Simulation summary

According to r2SCAN, TiIrGe (010) [Pnma] (t_film = 7.9 Å) has a surface energy of 2.0 J/m2.
At the r²SCAN+D3(BJ) level, a substitutional calcium impurity at the magnesium site in MgRhSb [F-43m] (1 out of 8) shows a density of states within about 0.4 eV of the Fermi level of 0.568 states/eV per atom.